First-principles data

At the HSE06 level, the neutral point defect V_P in B₄P₂AsSb [P-4m2, tetragonal] (32-atom simulation cell) (remark: doubtful: the cell, or its vacuum, may be too small for this result) shows a calculated largest energy gap near the Fermi level of 1.268 eV. At the MS-PBEl level, the point defect Cd_Al (site 2 of 5) in Al₅Ga₃As₈ [Pm, monoclinic] (on 1 of 10 sublattice sites) shows a calculated largest energy gap near the Fermi level of 1.281 eV and a calculated HOMO-LUMO gap of 0.000 eV. At the rev-vdW-DF2 level, chalcopyrite CdGeAs₂ (remark: doubtful: the k-points may have missed a band edge, or a crossing of bands) shows a calculated largest energy gap near the Fermi level of 0.242 eV and a calculated HOMO-LUMO gap of 0.242 eV. Measurements on it find a band gap of 0.53 eV. At the HSE06 level, the neutral point defect P_As (next to 4 In) in Ga₃In₃P₄As₂ [Pmm2, orthorhombic] (24-atom simulation cell) shows a calculated largest energy gap near the Fermi level of 1.349 eV and a calculated HOMO-LUMO gap of 1.349 eV. At the RS-DDH level, SrBPO₅ [P3₁21, trigonal] shows a calculated largest energy gap near the Fermi level of 9.279 eV and a calculated HOMO-LUMO gap of 9.279 eV. At the HSE06+D3(BJ) level, Cr substituting for Sb in rhombohedral Sb2Te3 [R-3m] (1 in 14) (remark: doubtful: the step to a band edge, which was taken from another method's bands, may not hold here) shows a calculated largest energy gap near the Fermi level of 0.235 eV and a calculated HOMO-LUMO gap of 0.235 eV. Experimentally, undoped Sb2Te3 (rhombohedral, R-3m) has a band gap of 0.3 eV. According to HSE06, a neutral Te vacancy in Cd3STe2 [Imm2] (30-atom cell) has a calculated largest energy gap near the Fermi level of 1.696 eV and a calculated HOMO-LUMO gap of 1.696 eV. According to HISS, the point defect Si_N in Sr₂H₃NO₆ [P-62m, hexagonal] (Si doping level: 25%) has a calculated largest energy gap near the Fermi level of 4.884 eV, a calculated HOMO-LUMO gap of 0.836 eV, a total magnetic moment per cell of 1 Bohr magnetons and a maximum local spin moment of 0.282 Bohr magnetons. At the r2SCAN level, VNbO₅ [P2₁/m, monoclinic] shows a calculated largest energy gap near the Fermi level of 2.124 eV and a calculated HOMO-LUMO gap of 2.124 eV. At the PBEsol level, the point defect P_O (site 4 of 4) in post-titanite CaGe₂O₅ (on 1 of 20 sublattice sites) (remark: doubtful) shows a calculated largest energy gap near the Fermi level of 0.476 eV. At the rVV10 level, a neutral W-on-Mo antisite (next to 4 S and 2 Te) in W2Mo2S5Te3 [Pm] (24-atom cell) shows a calculated largest energy gap near the Fermi level of 0.555 eV and a calculated HOMO-LUMO gap of 0.555 eV. According to LDA, H substituting for O (site 7 of 9) in SrSiO3 [P-1] (1 in 18) has a calculated largest energy gap near the Fermi level of 4.486 eV and a calculated HOMO-LUMO gap of 0.000 eV. According to HSE06, the neutral point defect Cu_Ag in CuAgAsO₄ [I-4, tetragonal] (28-atom simulation cell) has a calculated largest energy gap near the Fermi level of 1.019 eV, a calculated HOMO-LUMO gap of 1.019 eV, a total magnetic moment per cell of 4 Bohr magnetons and a maximum local spin moment of 0.771 Bohr magnetons. According to HISS, Zn₅Cd₂Te₇ [R3m, rhombohedral] has a calculated largest energy gap near the Fermi level of 2.143 eV and a calculated HOMO-LUMO gap of 2.143 eV. At the HSE12s level, a sheet of BiSbSeTe₂ shows a calculated largest energy gap near the Fermi level of 1.119 eV and a calculated HOMO-LUMO gap of 1.119 eV. According to HSE06, Na substituting for Ca in Ca2SnO4 [Pbam] (1 in 8) has a calculated largest energy gap near the Fermi level of 3.912 eV, a calculated HOMO-LUMO gap of 0.176 eV, a total magnetic moment per cell of 1 Bohr magnetons and a maximum local spin moment of 0.316 Bohr magnetons. In experiments on undoped Ca2SnO4 (Pbam), the band gap is 5.05 eV.